Calculated properties

Compound, Symmetry, Case, Method, Calculated energy gap [eV], measured
MgGa2SiO6, P-6m2, -, HSE03, 1.57, -
CoNiCu, Imm2, -, PBEsol, 0.00, -
HfNb2CN2, Imm2, -, PBE, 0.00, -
Ga2BN3, R3, -, r2SCAN+D3(BJ), 3.13, -
AgH2OCl, Cmcm, -, HSE06, 3.29, -
MgSiN2, P3m1, +1.5% equibiaxial strain in (0001), mBJ, 2.14, unstrained MgSiN2 (Pna21): band gap = 5.6 eV (X-ray emission and absorption)
LiSb2NbO6, P4mm, -, HSE06, 1.47, -
ordered Zr0.5Ti0.5WSi2, Pmm2, at 4 gigapascals, PBE, 0.00, -